{"compound": "SiCl2I + H⁺ + 2e⁻ channel in the electron ionization of gas-phase SiHCl2I", "method": "r2SCAN-D4//ωB97X-D3(BJ)", "remark": "not checked against measurements", "thermodynamic threshold energy at 0 K [eV]": 17.15}
{"compound": "gas-phase dissociative electron attachment e⁻ + tBuI → CH3CICH3⁻ + CH3", "system": "parent molecule: tert-butyl iodide", "method": "PBE0-D3(BJ)//ωB97X-D3(BJ)", "remark": "not checked against measurements", "thermodynamic threshold energy at 0 K [eV]": 2.84}